DFT results

| crystal | system | theory | remark | radial force constant for the shortest H–Al contact (counting Al atoms neighbouring H or its unrelaxed site) [eV/Å²] | spring constant for stretching between hydrogen and the 2nd closest aluminum atom adjacent to it or to its initial position [eV/Å²] | H–Al bond-stretching force constant (3rd to 4th closest Al atoms among the neighbours of H and of its original site) [eV/Å²] | longitudinal force constant between H and each of the 2 nearest Sb atoms neighboring it or its starting site [eV/Å²] |
|---|---|---|---|---|---|---|---|
| aluminum antimonide | H dopant on a Sb site, -2 charge state, H relaxes to an interstitial-like position next to the vacated site | DFT-r2SCAN | rough, as an atom is too loosely held to be harmonic | 6.9 | 1.8 | 0.1 | 0.5 |